DFT results

PBE+D3 predicts that Ga4Se3S (P3m1) has a calculated smallest direct gap of 0.939 eV. PET-OMAD-S (machine-learned potential) predicts that NbWAsP$_3$ (Cm) (under biaxial strain of +2.4% in the (001) plane, other dimensions fixed) has an energy relative to the unstrained cell of 19.59 meV/atom and a mean in-plane stress, positive in tension of 7.882 GPa. PBEsol+D3(BJ) gives Cd$_2$OTe (P3m1) (external pressure of 1 GPa) a density of states within about 0.2 eV of the Fermi level of 0.256 states/eV per atom. PBE predicts that FeCr$_2$S$_2$Se$_2$ (C2/m) (ε$_{biax}$ = -0.8% in the (001) plane) has a density of states within about 0.2 eV of the Fermi level of 0.559 states/eV per atom, a spin polarisation near the Fermi level of 79.56 %, a largest spin moment on one atom of 2.958 μB, an energy relative to the unstrained cell of 1.166 meV/atom and a mean in-plane stress, positive in tension of -0.991 GPa. MACE-MPA-0 (machine-learned potential) gives LaYTi2O6 (I-42m) (remark: without LO-TO splitting) a highest zone-center phonon frequency of 586 cm-1. PBEsol predicts that trigonal tellurium (-0.8% uniaxial strain parallel to [11-20]) has an energy relative to the unstrained cell of 0.323 meV/atom and a uniaxial stress, positive in tension of -0.276 GPa. MACE-MPA-0 (machine-learned potential) gives ZrTaGe2 (Cmmm, No. 65) (at 5 gigapascals) a volume of 17.3 Å³/atom. PET-MAD-S 1.6 (machine-learned potential) gives NaCl-type rubidium hydride (remark: without LO-TO splitting) a highest zone-center phonon frequency of 442 cm-1. PBEsol gives InCuGa$_2$O$_4$ (P-6m2) (+1.12% shear deformation between [0001] and [11-20]) a mean distance to the nearest neighbour of 1.972 Å, a shortest distance from O to its first shell of neighbours of 1.843 Å and a longest distance from O to its first shell of neighbours of 2.256 Å. PBE gives Ba3Ti2SnO9 (Cmmm) (-2% biaxial strain in the (001) plane) a lattice constant a of 5.645 Å, a lattice constant b of 16.94 Å, a lattice constant c of 4.150 Å, a density of 6.449 g/cm³, a mean distance to the nearest neighbour of 2.150 Å and a shortest distance from Ti to its first shell of neighbours of 1.949 Å. LDA gives PbSi$_2$CGe$_2$ (P3m1) (ε$_{biax}$ = +0.8% in the (0001) plane) a density of states within about 0.2 eV of the Fermi level of 0.256 states/eV per atom. TPSS predicts that AgIn (P-3m1) (remark: doubtful: the k-mesh, or the interpolation on it, may be too coarse) has a density of states within about 0.2 eV of the Fermi level of 0.287 states/eV per atom and a mean Fermi velocity of 10.12 10⁵ m/s. LDA (VWN) gives WSTe (P-6m2) a calculated band gap of 0.00 eV. PBEsol predicts that MgZnSn$_4$O$_{10}$ (Amm2) (ε$_{biax}$ = +2% in the (001) plane) has a volume of 13.5 Å³/atom. MEAM (force field) predicts that FeCo$_2$Ni (Pmm2) has a shear modulus (Hill average) of 80.78 GPa, a Young's modulus (Hill average) of 214.3 GPa, a Poisson's ratio (Hill average) of 0.326, a longitudinal speed of sound in a polycrystal of 6.043 km/s, a transverse speed of sound in a polycrystal of 3.069 km/s and an elastic Debye temperature of 457.1 K. PET-OMAD-S+D3(BJ) (machine-learned potential) predicts that Mo$_2$SSe$_3$ (P-6m2) has a formation energy of -0.79 eV/atom.